Calculated properties

compound & symmetry & observed & theory & result \\
\hline
CuMg₃O₄ & I4/mmm & - & r²SCAN & formation energy -2.4 eV atom⁻¹ \\
nickel diphosphate & C2/m & - & r2SCAN+DMFT at 600 K with no U on the anions & photon energy at which an insulator's DMFT absorption coefficient reaches 5 μm⁻¹ 6.0 eV; DMFT-calculated solar absorptivity at a film thickness of 200 nm 0.0 %; DMFT absorption coefficient at 633 nm 0.0 per μm; reflectance at a wavelength of 633 nm from dynamical mean-field theory 7 %; calculated paramagnetic bandgap E_g in the dynamical mean-field theory optics calculation 5.4 eV \\
Sc5Se5S2 & C2/m & - & r²SCAN & electrical resistivity of a square nanowire 8 nm wide at 300 K (r2SCAN, with any SOC correction) 75.2 μΩ·cm; τ_Drude (300 K, r2SCAN, SOC-corrected where applicable) 13.9 fs; phonon contribution to the resistivity at 77 K from Ziman's formula with the r2SCAN functional and any spin-orbit coupling (SOC) correction 12.18 μΩ·cm; plasma frequency ω_p (r²SCAN, with any spin-orbit correction) 1.90 eV; d ln ρ_e-ph/dT at T = 300 K (r2SCAN, SOC-corrected where applicable) 0.377 % per K; resistivity anisotropy ρ_max/ρ_min (r2SCAN, with any spin-orbit correction) 6.75 \\
Rh₂SnSb & Pmc2₁ & - & r2SCAN+rVV10 & smallest principal plasma frequency 2.66 eV; intraband plasma frequency maximised over crystal directions 4.74 eV; plasma frequency for light polarized along a 4.74 eV; ħω_p,b 2.83 eV; c-axis plasma frequency 2.66 eV; rms Fermi velocity 7.30 10⁵ m/s \\
Sc2WC2 & C2/c & - & r²SCAN & magnetic moment 0.0 μB per atom \\
orthorhombic CaTiO3 & Pnma & band gap 3.5 eV (powder) & r2SCANh & calculated band-gap energy 3.7 eV \\
Zr2Nb2C3 & C2/m & - & r²SCAN & calculated band-gap energy 0.0 eV \\
Ba3AlO5 & Pnma & - & r²SCAN & volume 17 Å³/atom \\
Na₄SnSe₄ & P4̄2₁c & - & r2SCAN+rVV10 & minimum optical phonon frequency at q = 0 42 cm-1; highest zone-centre phonon wavenumber with the longitudinal-optical (LO) correction 253 cm-1; 1/ε_∞ − 1/ε_0 0.1036 \\
A15 V₃As & - & - & r²SCAN & formation energy -0.5 eV atom⁻¹ \\
TlSc₃N₂ & P6₃/mmc & - & r²SCAN & K_0 130 GPa \\
Hg₂ZnSe₃ & Imm2 & - & r²SCAN & formation energy -0.4 eV atom⁻¹ \\